Calculated properties

At the transition-state theory on optB88-vdW//r²SCAN+rVV10 (no better than guessing on published processes) level, the initial uptake of bis(cyclopentadienyl)dimethylhafnium after the inhibitor acetic acid (100 Pa; a full layer wherever it stays) on bare W(110) versus amorphous Si3N4 with 4.3 NH2 and 4.3 NH per nm² (precursor at 10 Pa) (remark: r2SCAN+rVV10 missed its lab check on sticking probabilities; first steps on ideal surfaces, not a film's selectivity; one patch of a glass that a learned potential made; the slab has a lower form; this approach missed its lab check on selectivity; uptake on Si3N4 is rough; uptake on W(110) may be too low) shows a log10 of the uptake rate on W(110) over that on Si3N4 (150 °C) of -65.9, a log10 of the uptake rate on W(110) over that on Si3N4 (250 °C) of -53.5 and a log10 of the uptake rate on W(110) over that on Si3N4 (350 °C) of -45.1.